DFT results

Crystal; Symmetry; Case; Theory; Result
LiSi2N3; Cmc2_1, orthorhombic; at 600 K; r²SCAN; "κ_lat (a axis) 21 W m⁻¹ K⁻¹; phonon thermal conductivity along b 28 W m⁻¹ K⁻¹; c-axis phonon thermal conductivity k_ph 28 W m⁻¹ K⁻¹"
Li2FeBr4; Cmmm, orthorhombic; -; r2SCAN+U; "one-dimensional r.m.s. amplitude of vibration of lithium atoms at 298 K 0.192 Å; one-dimensional r.m.s. amplitude of vibration of iron atoms at 298 K 0.126 Å; one-dimensional r.m.s. amplitude of vibration of bromine atoms at 298 K 0.128 Å"
MgTaN2; I4_1/amd, tetragonal; -; r²SCAN; "avg. on-site spring constant k of Mg 187 N/m; avg. on-site spring constant k of Ta 255 N/m; avg. on-site spring constant k of N 240 N/m"
epsilon-InSe; -; -; r2SCAN+rVV10 and r2SCAN; "k²_max (thickness-shear mode) 0.0 %; largest thin-film piezoelectric coefficient e_31,f 0.01 C/m2; (e_31,f²/ε)_max 0 GPa"